Simulation summary

c-boron nitride, Mg at an interstitial site (Mg_i), with 1 × 10²⁰ cm⁻³ of charge-neutral defects by HSE06 (partly with r2SCAN force constants) + T-matrix and Boltzmann transport (remark: the same calculation in r2SCAN missed its lab check; from a small supercell, whose images affect the defect strongly) => mean phonon-defect scattering rate τ⁻¹ at a frequency of 3 THz 1.5 ns⁻¹, mean phonon-defect scattering rate τ⁻¹ at a frequency of 4 THz 6.1 ns⁻¹, mean phonon-defect scattering rate τ⁻¹ at a frequency of 6 THz 100 ns⁻¹, mean phonon-defect scattering rate τ⁻¹ at a frequency of 8 THz 350 ns⁻¹, mean phonon-defect scattering rate τ⁻¹ at a frequency of 12 THz 200 ns⁻¹, mean phonon-defect scattering rate τ⁻¹ at a frequency of 16 THz 230 ns⁻¹
gallium nitride (GaN), Cu substituting for Ga (Cu_Ga), neutral defect with 2 unpaired electrons, concentration 1 × 10²⁰ cm⁻³ by r2SCAN + T-matrix and Boltzmann transport (remark: this method missed its lab check; leaves out scattering by the defect's spin or reorientation; rough, as its electronic state depends on the k-points) => mean phonon-defect scattering rate τ⁻¹ at a frequency of 1 THz 0.28 ns⁻¹, mean phonon-defect scattering rate τ⁻¹ at a frequency of 1.5 THz 1.5 ns⁻¹, mean phonon-defect scattering rate τ⁻¹ at a frequency of 2 THz 5.1 ns⁻¹, mean phonon-defect scattering rate τ⁻¹ at a frequency of 3 THz 31 ns⁻¹, mean phonon-defect scattering rate τ⁻¹ at a frequency of 4 THz 57 ns⁻¹, mean phonon-defect scattering rate τ⁻¹ at a frequency of 6 THz 33 ns⁻¹
alpha-gallium oxide [R-3c], Ni substituting for Ga (Ni_Ga), defect conc. 1E20/cm3, q = -1, 2 unpaired e⁻, excl. free-carrier scattering by PBEsol (partly with r2SCAN force constants) + T-matrix and Boltzmann transport (remark: the same calculation in r2SCAN missed its lab check on dopants that give free carriers; the defect's scattering is probably a little low; leaves out scattering by the defect's spin or reorientation) => mean phonon-defect scattering rate τ⁻¹ at a frequency of 1.5 THz 0.11 ns⁻¹, mean phonon-defect scattering rate τ⁻¹ at a frequency of 2 THz 0.40 ns⁻¹, mean phonon-defect scattering rate τ⁻¹ at a frequency of 3 THz 3.4 ns⁻¹, mean phonon-defect scattering rate τ⁻¹ at a frequency of 4 THz 18 ns⁻¹, mean phonon-defect scattering rate τ⁻¹ at a frequency of 6 THz 20 ns⁻¹, mean phonon-defect scattering rate τ⁻¹ at a frequency of 8 THz 24 ns⁻¹
rhombohedral indium gallium zinc oxide (ZnInGaO4) [R3m], Li at an interstitial site (Li_i), modeled as ordered, q = +1 defects at 1E20/cm³, no phonon scattering by electrons or holes by r2SCAN + T-matrix and Boltzmann transport (remark: this method missed its lab check on dopants that give free carriers; the defect's scattering is probably a little low; the real, disordered material conducts heat much less well) => mean phonon-defect scattering rate τ⁻¹ at a frequency of 0.5 THz 0.016 ns⁻¹, mean phonon-defect scattering rate τ⁻¹ at a frequency of 1 THz 0.27 ns⁻¹, mean phonon-defect scattering rate τ⁻¹ at a frequency of 1.5 THz 1.8 ns⁻¹
indium arsenide (InAs), W substituting for In (W_In), defect conc. 1E20/cm3, q = +1, 2 unpaired e⁻, excl. free-carrier scattering by r2SCAN + T-matrix and Boltzmann transport (remark: this method missed its lab check on dopants that give free carriers; the defect's scattering is probably a little low; leaves out scattering by the defect's spin or reorientation; the host's gap nearly or wholly closes in this functional) => mean phonon-defect scattering rate τ⁻¹ at a frequency of 0.5 THz 0.045 ns⁻¹, mean phonon-defect scattering rate τ⁻¹ at a frequency of 1 THz 1.6 ns⁻¹, mean phonon-defect scattering rate τ⁻¹ at a frequency of 1.5 THz 17 ns⁻¹, mean phonon-defect scattering rate τ⁻¹ at a frequency of 2 THz 35 ns⁻¹
monoclinic ZrO2 [P21/c], F on O's site, threefold O site, charge +1, no free-carrier scattering, 1e20 defects/cm³ by HSE06 (partly with r2SCAN force constants) + T-matrix and Boltzmann transport (remark: the same calculation in r2SCAN missed its lab check on dopants that give free carriers; the defect's scattering is probably a little low; the host's anharmonic force constants fit less well than usual) => mean phonon-defect scattering rate τ⁻¹ at a frequency of 1.5 THz 0.19 ns⁻¹, mean phonon-defect scattering rate τ⁻¹ at a frequency of 2 THz 0.60 ns⁻¹, mean phonon-defect scattering rate τ⁻¹ at a frequency of 3 THz 4.6 ns⁻¹, mean phonon-defect scattering rate τ⁻¹ at a frequency of 4 THz 24 ns⁻¹
wurtzite AlN [P63mc], Co on Al's site, charge +2, no free-carrier scattering, 1e20 defects/cm³ by PBEsol (partly with r2SCAN force constants) + T-matrix and Boltzmann transport (remark: the same calculation in r2SCAN missed its lab check on dopants that give free carriers; the defect's scattering is probably a little low; from a small supercell, whose images affect the defect strongly) => mean phonon-defect scattering rate τ⁻¹ at a frequency of 2 THz 0.43 ns⁻¹, mean phonon-defect scattering rate τ⁻¹ at a frequency of 3 THz 2.7 ns⁻¹, mean phonon-defect scattering rate τ⁻¹ at a frequency of 4 THz 13 ns⁻¹, mean phonon-defect scattering rate τ⁻¹ at a frequency of 6 THz 150 ns⁻¹, mean phonon-defect scattering rate τ⁻¹ at a frequency of 8 THz 110 ns⁻¹, mean phonon-defect scattering rate τ⁻¹ at a frequency of 12 THz 170 ns⁻¹
gallium arsenide (GaAs), Ni substituting for Ga (Ni_Ga), neutral defect with 3 unpaired electrons, concentration 1 × 10²⁰ cm⁻³ by r2SCAN + T-matrix and Boltzmann transport (remark: this method missed its lab check; leaves out scattering by the defect's spin or reorientation) => mean phonon-defect scattering rate τ⁻¹ at a frequency of 0.5 THz 0.018 ns⁻¹, mean phonon-defect scattering rate τ⁻¹ at a frequency of 1 THz 0.30 ns⁻¹, mean phonon-defect scattering rate τ⁻¹ at a frequency of 1.5 THz 1.6 ns⁻¹, mean phonon-defect scattering rate τ⁻¹ at a frequency of 2 THz 6.7 ns⁻¹, mean phonon-defect scattering rate τ⁻¹ at a frequency of 3 THz 18 ns⁻¹, mean phonon-defect scattering rate τ⁻¹ at a frequency of 4 THz 5.7 ns⁻¹